{"formula": "vacuum-separated ZrO2 (010) slab containing 2 cation planes and constructed from the nonpolar orthorhombic structure (space group Pbcn)", "case": "orientation given in the axes of a 5.0 × 5.6 × 5.2 Å cell, both faces clean", "xc": "one-shot HSE06 on r2SCAN+rVV10 orbitals and geometries", "remark": "not checked against measurements; the Pbcn crystal isn't quite a minimum; the film left that phase as it relaxed, and what it became depends on the search; the k-mesh can miss a band edge", "ionisation potential averaged over the two faces [eV]": 8.35, "average electron affinity (EA) of the top and bottom surfaces [eV]": 2.88, "calculated band gap (counting any surface states) [eV]": 5.46}
{"formula": "unsupported 6-cation-layer (100) slab cleaved from ferroelectric o-HfO2 (Pca21)", "case": "polar axis: c, adsorbate: O as peroxide, atoms added per face per cell: 2, cell area: 25 Å²", "xc": "HSE06 on r2SCAN+rVV10 geometries", "remark": "this method missed its lab check; the k-mesh can miss a band edge", "ionization energy from the bulk VBM averaged over both surfaces [eV]": 10.00}
{"formula": "unsupported 6-cation-layer (100) slab cleaved from ferroelectric o-Hf0.5Zr0.5O2 (Pca21)", "case": "polar axis: c, ordering: alternate Hf/Zr planes, surface substitution: O → NH, count on each face: 2 per 26 Å² cell", "xc": "r2SCAN+rVV10", "remark": "not checked against measurements; sensitive to the arrangement of H; the k-mesh can miss a band edge", "ionization potential E_vac − E_VBM at the positively polarized surface [eV]": 5.29, "ionisation potential at the negatively polarised face [eV]": 5.46, "electron affinity of the positive polar surface [eV]": 2.11, "P− surface electron affinity [eV]": 2.28, "calculated band gap (counting any surface states) [eV]": 3.18}